Calculations on the Be<sub>i</sub>-Fe<sub>Ga</sub> complex in GaN (charge +1, spin 2, about Cs symmetry) with PBEsol on HSE06 geometries yield a spin population summed over all Be atoms of 0.00 electrons, a spin population summed over all Fe atoms of 3.35 electrons, a spin population summed over all Ga atoms of 0.12 electrons and a spin population summed over all N atoms of 0.54 electrons.
With r2SCAN on HSE06 geometries, we obtain for a complex of a substitutional vanadium impurity at the Si site and a substitutional Be impurity at the Si site in 4H-SiC (4H polytype, charge 0, spin 1/2, on the hexagonal site of Si and the quasi-cubic site of Si, about C1 symmetry) a spin population summed over all Be atoms of 0.05 electrons, a spin population summed over all C atoms of 0.90 electrons, a spin population summed over all Si atoms of 0.04 electrons and a spin population summed over all V atoms of 0.01 electrons.
Calculations on the Hf<sub>Ga</sub>-Be<sub>Ga</sub> complex in beta-Ga<sub>2</sub>O<sub>3</sub> in C2/m (charge +1, spin 1/2, on the Ga site with 4 O at a mean 1.84 Å and the Ga site with 6 O at a mean 2.00 Å, about C1 symmetry) with PBEsol on HSE06 geometries yield a spin population summed over all Be atoms of -0.01 electrons, a spin population summed over all Ga atoms of -0.01 electrons, a spin population summed over all Hf atoms of 0.00 electrons and a spin population summed over all O atoms of 1.02 electrons.
With DD-PBE0 on HSE06 geometries, we obtain for the point defect Be<sub>C</sub> in C in Fd-3m (charge -1, spin 1/2, about C3v symmetry) a spin population summed over all Be atoms of 0.11 electrons and a spin population summed over all C atoms of 0.89 electrons.